Task: estimate the PET-MAD-S 1.6 (machine-learned potential) result for monoclinic Hf3N4 (C2/m).
Answer: ΔE (vs. I-43d phase) -102.0 meV atom⁻¹